First-principles data

subsurface interstitial N in stepped Rh(211), N adlayer at 9.9 at./nm² (7 at./cell), most weakly held atom buried at its energetically preferred site 2.15–4.3 Å down, rest of the layer still on the surface by rev-vdW-DF2 (remark: metastable, as a structure with another adatom moved lies lower) → largest displacement of a host atom (in the cell, from all its N atoms together) 0.78 Å, strain energy of the host lattice (in the cell, from all its N atoms together) 4.47 eV